crystal; symmetry; method; enthalpy of mixing ΔH_mix from the I4/mmm end members Ti3In and Hf3In [meV atom⁻¹]
orthorhombic In2Ti3Hf3; C222, orthorhombic; vdW-DF3-opt1; 21.83